Relaxed structures from a DFT study of C on O's site next to Y on Hf's site in HfZrO4 (Pc)

They can include metastable forms and reference structures, such as a clean host or a free molecule. Learned potentials proposed many of the starting structures, and made any amorphous part.

A periodic cell (CHf23O95YZr24, charge -2, net moment 1 μB), relaxed in DD-r2SCAN (20.5% exact exchange):
144
Lattice="-5.2573 -10.0683 5.0593 -5.2122 5.0342 -10.1186 5.2723 -5.0342 -10.1186" pbc="T T T"
Zr -0.12 -1.179 -17.704
O -1.416 -4.924 -16.482
O -1.358 0.264 -16.442
O -0.72 -2.063 -15.952
Hf -2.426 -6.212 -15.173
Hf -2.402 -1.152 -15.193
Y 0.19 -3.846 -15.132
O -3.846 -5.249 -13.919
O -1.315 -4.887 -13.867
O -3.795 -0.19 -13.913
O -1.181 0.205 -13.926
O -4.538 -7.92 -13.363
O -1.912 -7.247 -13.388
O -4.517 -2.882 -13.363
O -1.884 -2.169 -13.385
O 0.787 -2.777 -13.229
Zr -2.752 -3.871 -12.657
Zr -2.745 1.181 -12.654
Zr -2.752 -8.906 -12.65
Zr -5.362 -6.212 -12.643
Zr -0.159 -6.21 -12.638
Zr 2.492 -3.862 -12.628
Zr -0.133 -1.157 -12.632
O -4 -10.224 -11.388
O -1.363 -9.878 -11.382
O -3.981 -5.216 -11.374
O 3.895 -4.859 -11.371
O -3.985 -0.189 -11.394
O -1.376 0.204 -11.371
O 1.259 -5.247 -11.295
O -1.368 -4.835 -11.347
O -3.305 -7.875 -10.827
O -5.905 -7.182 -10.801
O -3.303 -2.851 -10.818
O -5.915 -2.175 -10.83
O -0.686 -2.163 -10.798
O -3.308 2.179 -10.84
O -0.69 -7.214 -10.733
O 1.946 -2.872 -10.724
Hf -2.413 -11.24 -10.123
Hf -5.041 -8.89 -10.124
Hf 0.209 -8.903 -10.119
Hf -2.415 -6.201 -10.099
Hf 2.813 -6.2 -10.117
Hf -5.033 -3.856 -10.113
Hf 0.202 -3.865 -10.104
Hf -2.423 -1.167 -10.114
Hf -5.045 1.169 -10.132
O -3.801 -10.234 -8.87
O -1.179 -9.858 -8.852
O -3.802 -5.214 -8.85
O -6.411 -4.846 -8.859
O 4.045 -4.843 -8.863
O -3.817 -0.177 -8.897
O -6.427 0.191 -8.872
O -1.183 0.18 -8.868
O 1.43 -5.232 -8.822
O -1.186 -4.839 -8.838
O -1.882 -12.226 -8.34
O -4.534 -7.905 -8.297
O 0.697 -7.922 -8.284
O -7.151 -7.185 -8.297
O -1.933 -7.174 -8.262
O 3.316 -7.197 -8.312
O -4.529 -2.873 -8.296
O 0.696 -2.88 -8.275
O -7.143 -2.176 -8.328
O -1.925 -2.148 -8.285
O -4.539 2.168 -8.334
Zr -0.146 -11.253 -7.596
Zr -2.758 -8.892 -7.585
Zr 2.48 -8.895 -7.584
Zr -5.374 -6.206 -7.585
Zr -0.136 -6.214 -7.584
Zr -7.991 -3.855 -7.588
Zr -2.76 -3.849 -7.565
Zr 2.477 -3.847 -7.588
Zr -5.377 -1.168 -7.579
Zr -0.134 -1.172 -7.583
Zr -2.764 1.18 -7.596
O -3.919 -0.253 -6.393
O -4.002 -10.252 -6.311
O 1.211 -10.256 -6.314
O -1.391 -9.884 -6.316
O -9.24 -5.231 -6.325
O -4.006 -5.232 -6.31
O 1.24 -5.223 -6.307
O -6.622 -4.85 -6.318
O -1.378 -4.854 -6.313
O -1.333 0.234 -6.334
O -3.269 2.26 -5.881
O -0.707 -12.252 -5.767
O -3.318 -7.897 -5.751
O 1.921 -7.898 -5.754
O -5.936 -7.217 -5.775
O -0.696 -7.215 -5.758
O -8.578 -2.865 -5.776
O -5.948 -2.199 -5.768
O -0.657 -2.19 -5.791
O -3.307 -2.9 -5.73
O 1.941 -2.86 -5.748
Hf 0.18 -13.947 -5.069
Hf -5.06 -8.896 -5.052
Hf 0.178 -8.906 -5.061
Hf -7.673 -6.208 -5.065
Hf -2.434 -6.205 -5.06
Hf 0.185 -3.861 -5.058
Hf -2.437 -1.147 -5.102
Hf -2.438 -11.242 -5.049
Hf -5.055 -3.857 -5.028
O -3.825 -10.26 -3.798
O -1.213 -9.873 -3.798
O -3.814 -5.258 -3.799
O -9.061 -5.222 -3.815
O -6.45 -4.872 -3.808
O -1.196 -4.857 -3.807
O -1.131 0.167 -3.805
C -3.82 -0.313 -3.713
O -7.142 -7.208 -3.28
O 0.704 -2.876 -3.253
O -1.931 -12.206 -3.216
O -4.544 -7.92 -3.237
O -1.921 -7.199 -3.245
O -1.907 -2.19 -3.248
O -4.604 -2.991 -3.147
Zr -2.768 -8.894 -2.527
Zr -5.387 -6.212 -2.527
Zr -0.148 -6.21 -2.535
Zr -2.786 -3.848 -2.529
Zr -0.156 -1.182 -2.534
O -3.996 -10.264 -1.258
O -1.384 -9.869 -1.258
O -4.004 -5.244 -1.25
O -1.391 -4.853 -1.268
O -3.313 -7.899 -0.709
O -5.913 -7.186 -0.696
O -3.323 -2.876 -0.681
O -0.722 -2.183 -0.711
Hf -2.44 -11.235 0.001
Hf -5.062 -8.898 -0.001
Hf -2.444 -6.204 -0.004
O -3.804 -10.249 1.257
O -3.831 -5.232 1.265
O -4.547 -7.905 1.817

A periodic cell (CHf23O95YZr24, charge +1), relaxed in r2SCAN:
144
Lattice="-5.2808 -10.1022 5.078 -5.2348 5.0511 -10.1561 5.2962 -5.0511 -10.1561" pbc="T T T"
Zr -0.108 -1.182 -17.778
O -1.431 -4.938 -16.521
O -1.358 0.264 -16.502
O -0.691 -2.06 -16.009
Y 0.144 -3.891 -15.253
Hf -2.388 -1.149 -15.265
Hf -2.425 -6.249 -15.212
O -3.815 -5.245 -13.966
O -3.803 -0.211 -13.971
O -1.23 0.262 -13.983
O -1.23 -4.935 -13.886
O -1.704 -2.254 -13.507
O -4.545 -7.936 -13.41
O -1.908 -7.268 -13.42
O -4.481 -2.863 -13.412
Zr -2.763 -8.936 -12.696
Zr -0.15 -6.29 -12.677
Zr -5.381 -6.226 -12.694
Zr 2.621 -4.261 -12.725
Zr -2.738 -3.881 -12.697
Zr -2.769 1.197 -12.703
C 1.568 -2.428 -12.613
Zr -0.186 -1.035 -12.64
O -4.003 -10.279 -11.425
O -1.383 -9.901 -11.404
O 1.271 -5.279 -11.399
O -3.997 -5.236 -11.42
O -1.373 -4.876 -11.384
O -3.998 -0.191 -11.423
O -1.386 0.22 -11.389
O 3.957 -4.929 -11.345
O 1.915 -2.735 -11.187
O -3.337 -7.907 -10.868
O -5.96 -7.207 -10.865
O -3.308 -2.857 -10.871
O -5.952 -2.193 -10.868
O -0.692 -2.205 -10.889
O -3.339 2.206 -10.887
O -0.698 -7.262 -10.838
Hf -2.495 -11.239 -10.192
Hf -5.082 -8.903 -10.173
Hf -5.055 -3.874 -10.16
Hf 0.156 -3.912 -10.17
Hf 0.188 -8.964 -10.131
Hf 2.846 -6.291 -10.11
Hf -2.443 -6.24 -10.147
Hf -2.429 -1.183 -10.134
Hf -5.05 1.146 -10.145
O -3.875 -10.254 -8.912
O -1.212 -10.014 -8.861
O -3.811 -5.24 -8.889
O 1.445 -5.231 -8.905
O -1.175 -4.861 -8.886
O 4.071 -4.862 -8.877
O -6.445 -4.849 -8.895
O -3.809 -0.188 -8.909
O -6.449 0.18 -8.889
O -1.163 0.173 -8.881
O 0.764 -2.834 -8.475
O 0.688 -7.963 -8.322
O -4.571 -7.918 -8.335
O -7.209 -7.191 -8.33
O -1.924 -7.228 -8.331
O 3.33 -7.232 -8.33
O -4.549 -2.885 -8.337
O -7.213 -2.18 -8.339
O -1.906 -2.178 -8.332
O -4.556 2.155 -8.329
O -2.376 -12.293 -8.17
Zr -2.805 -8.901 -7.601
Zr 2.487 -8.941 -7.614
Zr -5.413 -6.215 -7.619
Zr -0.131 -6.245 -7.615
Zr -8.046 -3.871 -7.612
Zr -2.772 -3.874 -7.61
Zr 2.503 -3.857 -7.632
Zr -5.403 -1.198 -7.606
Zr -0.109 -1.179 -7.623
Zr -2.77 1.172 -7.597
Zr -0.126 -11.271 -7.541
O 1.257 -5.239 -6.359
O -3.951 -0.281 -6.393
O 1.202 -10.282 -6.326
O -4.038 -10.192 -6.278
O -1.405 -9.883 -6.318
O -9.279 -5.242 -6.328
O -4.032 -5.24 -6.337
O -1.381 -4.868 -6.349
O -6.67 -4.847 -6.335
O -1.359 0.196 -6.339
O -0.741 -12.29 -5.769
O -3.335 -7.87 -5.773
O 1.946 -7.915 -5.785
O -5.973 -7.22 -5.785
O -0.689 -7.218 -5.776
O -3.323 -2.914 -5.755
O -8.634 -2.848 -5.802
O 1.908 -2.84 -5.826
O -5.963 -2.202 -5.767
O -0.709 -2.22 -5.823
O -3.298 2.215 -5.795
Hf 0.188 -13.98 -5.063
Hf -2.434 -11.188 -5.055
Hf 0.202 -8.887 -5.06
Hf -7.71 -6.228 -5.075
Hf -2.444 -6.2 -5.073
Hf -5.086 -3.895 -5.065
Hf 0.194 -3.9 -5.103
Hf -2.438 -1.215 -5.132
Hf -5.08 -8.869 -5.026
O -3.807 -10.252 -3.782
O -1.192 -9.892 -3.808
O -3.834 -5.259 -3.798
O -9.097 -5.236 -3.819
O -6.468 -4.879 -3.804
O -1.2 -4.838 -3.814
O -3.867 -0.29 -3.821
O -1.142 0.11 -3.849
O -1.933 -12.265 -3.306
O -7.19 -7.232 -3.261
O -1.915 -7.212 -3.262
O 0.699 -2.902 -3.296
O -4.567 -7.923 -3.207
O -4.583 -2.929 -3.228
O -1.952 -2.138 -3.208
Zr -2.766 -8.893 -2.508
Zr -5.426 -6.225 -2.509
Zr -0.148 -6.218 -2.539
Zr -2.786 -3.87 -2.527
Zr -0.09 -1.239 -2.511
O -4.026 -10.294 -1.253
O -1.397 -9.902 -1.26
O -1.401 -4.871 -1.26
O -4.041 -5.253 -1.239
O -3.354 -7.913 -0.679
O -3.366 -2.896 -0.673
O -0.719 -2.232 -0.697
O -6.007 -7.215 -0.625
Hf -2.463 -11.263 -0.003
Hf -5.091 -8.924 -0.016
Hf -2.454 -6.222 0.007
O -3.837 -10.273 1.272
O -3.854 -5.262 1.286
O -4.715 -7.946 1.855

A periodic cell (CHf23O95YZr24, charge -1), relaxed in r2SCAN:
144
Lattice="-5.2808 -10.1022 5.078 -5.2348 5.0511 -10.1561 5.2962 -5.0511 -10.1561" pbc="T T T"
Zr -0.106 -1.191 -17.775
O -1.37 -4.866 -16.49
O -1.368 0.137 -16.508
O -0.671 -2.195 -15.93
Hf -2.426 -6.224 -15.213
Hf 0.206 -3.882 -15.228
Hf -2.43 -1.176 -15.229
O -3.815 -5.226 -13.971
O -1.185 -4.843 -13.956
O -3.785 -0.155 -13.965
O -1.201 0.27 -13.973
O -4.534 -2.863 -13.454
O -4.534 -7.937 -13.417
O -1.915 -7.204 -13.388
O 0.716 -2.886 -13.407
O -1.902 -2.144 -13.412
Zr -2.747 -8.918 -12.679
Zr -5.383 -6.23 -12.699
Zr -0.134 -6.212 -12.681
Zr -2.786 -3.858 -12.661
Zr 2.497 -3.861 -12.696
Zr -0.136 -1.162 -12.716
Zr -2.773 1.252 -12.684
O -3.984 -0.114 -11.455
O -4.009 -10.3 -11.43
O -1.375 -9.908 -11.394
O -3.962 -5.327 -11.421
O 1.263 -5.238 -11.41
O -1.361 -4.834 -11.398
O 3.899 -4.849 -11.421
O -1.374 0.208 -11.435
O -6.021 -7.324 -10.972
O -0.687 -7.231 -10.851
O 1.952 -2.865 -10.865
O -3.319 -2.815 -10.915
O -0.661 -2.16 -10.859
O -5.982 -2.105 -10.934
O -3.317 2.212 -10.859
O -3.313 -7.935 -10.838
Hf -2.434 -11.284 -10.162
Hf -5.072 -8.925 -10.195
Hf 0.205 -8.923 -10.154
Hf 2.849 -6.219 -10.159
Hf 0.208 -3.869 -10.154
Hf -2.437 -1.173 -10.192
Hf -5.075 1.181 -10.155
Hf -2.432 -6.21 -10.15
Y -5.173 -3.955 -10.016
O -3.834 -10.325 -8.909
O -1.179 -9.924 -8.895
O 1.472 -5.241 -8.889
O -1.142 -4.868 -8.88
O 4.099 -4.866 -8.894
O -3.828 -0.21 -8.91
O -6.46 0.156 -8.885
O -1.195 0.205 -8.901
O -3.698 -5.26 -8.778
C -6.625 -5.444 -8.721
O -4.561 -7.987 -8.373
O -7.104 -2.323 -8.431
O -1.917 -2.159 -8.372
O -1.928 -12.259 -8.327
O 0.718 -7.952 -8.336
O -1.906 -7.246 -8.336
O 3.352 -7.231 -8.347
O -7.18 -6.845 -8.269
O 0.714 -2.888 -8.33
O -4.564 2.146 -8.331
O -4.513 -2.897 -8.118
Zr -0.12 -11.3 -7.628
Zr -2.76 -8.948 -7.648
Zr 2.499 -8.93 -7.621
Zr -0.129 -6.248 -7.622
Zr -8.044 -3.969 -7.628
Zr 2.514 -3.877 -7.618
Zr -2.726 -3.84 -7.565
Zr -5.403 -1.194 -7.589
Zr -0.16 -1.189 -7.646
Zr -2.778 1.177 -7.626
Zr -5.173 -6.306 -7.446
O -4.012 -10.29 -6.359
O -1.389 -9.911 -6.354
O 1.243 -10.299 -6.339
O 1.238 -5.282 -6.336
O -9.279 -5.247 -6.345
O -1.353 -4.867 -6.319
O -4.02 -0.187 -6.34
O -1.399 0.19 -6.35
O -3.945 -5.183 -6.232
O -6.612 -4.818 -6.215
O -3.38 -7.858 -5.857
O -0.691 -12.291 -5.793
O 1.934 -7.916 -5.799
O -0.714 -7.25 -5.792
O 1.921 -2.953 -5.784
O -8.587 -2.862 -5.759
O -0.699 -2.189 -5.801
O -3.339 2.179 -5.778
O -5.988 -7.274 -5.715
O -3.3 -2.856 -5.687
O -5.953 -2.14 -5.726
Hf 0.209 -13.969 -5.078
Hf -2.433 -11.28 -5.099
Hf -5.073 -8.959 -5.082
Hf 0.191 -8.932 -5.093
Hf -7.686 -6.201 -5.056
Hf -2.424 -6.216 -5.061
Hf 0.19 -3.899 -5.084
Hf -2.446 -1.152 -5.069
Hf -5.079 -3.842 -5.036
O -3.835 -10.297 -3.844
O -1.201 -9.91 -3.843
O -9.091 -5.24 -3.813
O -3.826 -5.244 -3.767
O -1.194 -4.853 -3.795
O -3.855 -0.197 -3.809
O -1.252 0.229 -3.818
O -6.45 -4.855 -3.75
O -1.95 -12.276 -3.294
O -4.576 -7.936 -3.28
O -1.936 -7.219 -3.285
O 0.729 -2.859 -3.262
O -7.218 -7.204 -3.22
O -4.581 -2.878 -3.201
O -1.926 -2.147 -3.242
Zr -2.794 -8.908 -2.576
Zr -0.174 -1.153 -2.555
Zr -5.408 -6.234 -2.519
Zr -0.149 -6.241 -2.518
Zr -2.787 -3.857 -2.527
O -4.081 -10.272 -1.32
O -1.476 -9.955 -1.341
O -4.034 -5.237 -1.238
O -1.408 -4.804 -1.249
O -3.366 -7.92 -0.738
O -5.989 -7.229 -0.697
O -3.348 -2.855 -0.689
O -0.703 -2.171 -0.698
Hf -2.551 -11.26 -0.164
Hf -5.11 -8.929 -0.013
Hf -2.442 -6.24 -0.017
O -3.981 -10.329 1.199
O -3.837 -5.264 1.28
O -4.575 -7.945 1.803

A periodic cell (CHf23O95YZr24, charge -2, net moment 1 μB), relaxed in r2SCAN:
144
Lattice="-5.2808 -10.1022 5.078 -5.2348 5.0511 -10.1561 5.2962 -5.0511 -10.1561" pbc="T T T"
Zr -0.118 -1.183 -17.773
O -1.424 -4.94 -16.54
O -1.366 0.267 -16.5
O -0.722 -2.07 -16.009
Hf -2.411 -1.155 -15.253
Hf -2.435 -6.234 -15.232
Y 0.194 -3.859 -15.191
O -3.857 -5.269 -13.971
O -3.807 -0.193 -13.964
O -1.182 0.208 -13.978
O -1.316 -4.901 -13.919
O -4.561 -7.948 -13.414
O -1.923 -7.27 -13.439
O -4.54 -2.894 -13.413
O -1.895 -2.174 -13.436
O 0.786 -2.791 -13.276
Zr -2.763 -8.937 -12.699
Zr -5.384 -6.233 -12.693
Zr -0.157 -6.231 -12.689
Zr -2.763 -3.884 -12.706
Zr 2.505 -3.877 -12.678
Zr -0.133 -1.16 -12.681
Zr -2.757 1.185 -12.704
O -4.021 -10.259 -11.427
O -1.371 -9.91 -11.421
O -4.001 -5.234 -11.413
O 3.911 -4.875 -11.41
O -1.375 -4.85 -11.387
O -4.005 -0.19 -11.432
O -1.385 0.205 -11.41
O 1.264 -5.266 -11.336
O -3.32 -7.898 -10.865
O -3.317 -2.858 -10.855
O -5.941 -2.185 -10.867
O -3.323 2.189 -10.877
O -5.931 -7.209 -10.839
O -0.692 -7.241 -10.77
O 1.954 -2.879 -10.761
O -0.689 -2.173 -10.836
Hf -2.421 -11.278 -10.163
Hf -5.062 -8.92 -10.164
Hf 0.212 -8.933 -10.158
Hf 2.828 -6.221 -10.158
Hf -5.053 -3.869 -10.153
Hf -2.432 -1.171 -10.154
Hf -5.066 1.172 -10.172
Hf -2.423 -6.222 -10.14
Hf 0.205 -3.878 -10.144
O -3.814 -10.272 -8.903
O -1.179 -9.888 -8.884
O 1.441 -5.253 -8.856
O -3.814 -5.235 -8.883
O -6.435 -4.859 -8.892
O -1.186 -4.852 -8.87
O 4.068 -4.856 -8.896
O -3.829 -0.18 -8.928
O -6.45 0.194 -8.905
O -1.184 0.183 -8.901
O -1.895 -12.265 -8.372
O -7.178 -2.181 -8.359
O -4.563 2.172 -8.364
O 0.698 -7.951 -8.315
O -4.558 -7.935 -8.327
O -7.187 -7.207 -8.328
O -1.944 -7.196 -8.294
O 3.328 -7.219 -8.344
O -4.553 -2.885 -8.328
O 0.695 -2.892 -8.306
O -1.937 -2.153 -8.316
Zr -0.146 -11.291 -7.626
Zr -2.769 -8.922 -7.616
Zr 2.492 -8.925 -7.615
Zr -5.396 -6.227 -7.616
Zr -0.135 -6.235 -7.615
Zr -8.025 -3.868 -7.619
Zr -2.771 -3.862 -7.595
Zr 2.49 -3.86 -7.62
Zr -5.4 -1.172 -7.61
Zr -0.133 -1.176 -7.613
Zr -2.773 1.184 -7.628
O -3.938 -0.257 -6.412
O -1.342 0.237 -6.354
O -4.022 -10.288 -6.331
O 1.214 -10.291 -6.334
O -1.4 -9.916 -6.336
O -4.027 -5.251 -6.33
O -9.283 -5.25 -6.346
O 1.243 -5.241 -6.328
O -6.654 -4.866 -6.338
O -1.387 -4.87 -6.333
O -3.282 2.271 -5.902
O -0.71 -12.296 -5.786
O -3.333 -7.921 -5.77
O 1.931 -7.922 -5.772
O -5.962 -7.244 -5.795
O -0.699 -7.242 -5.777
O -8.616 -2.872 -5.795
O 1.949 -2.866 -5.767
O -5.973 -2.208 -5.786
O -0.661 -2.199 -5.808
O -3.322 -2.908 -5.749
Hf 0.183 -13.994 -5.091
Hf -2.447 -11.28 -5.07
Hf -5.08 -8.926 -5.073
Hf 0.18 -8.935 -5.082
Hf -7.705 -6.229 -5.087
Hf -2.443 -6.226 -5.081
Hf 0.187 -3.874 -5.08
Hf -2.448 -1.149 -5.123
Hf -5.075 -3.87 -5.05
O -3.837 -10.297 -3.811
O -1.213 -9.904 -3.812
O -3.827 -5.279 -3.812
O -9.096 -5.243 -3.829
O -6.473 -4.886 -3.822
O -1.197 -4.869 -3.821
O -1.133 0.171 -3.819
C -3.833 -0.318 -3.728
O -7.177 -7.23 -3.293
O -1.933 -7.221 -3.257
O 0.702 -2.888 -3.266
O -1.923 -2.191 -3.257
O -1.943 -12.245 -3.228
O -4.568 -7.949 -3.25
O -4.626 -3.002 -3.162
Zr -2.779 -8.924 -2.539
Zr -5.41 -6.233 -2.539
Zr -0.148 -6.23 -2.547
Zr -2.798 -3.862 -2.541
Zr -0.155 -1.185 -2.545
O -4.017 -10.299 -1.26
O -1.393 -9.901 -1.259
O -4.024 -5.262 -1.251
O -1.399 -4.869 -1.27
O -3.328 -7.923 -0.709
O -5.939 -7.213 -0.696
O -3.339 -2.883 -0.682
O -0.724 -2.193 -0.711
Hf -2.45 -11.273 -0.002
Hf -5.083 -8.928 -0.004
Hf -2.454 -6.225 -0.007
O -3.817 -10.287 1.262
O -3.844 -5.252 1.27
O -4.571 -7.935 1.823
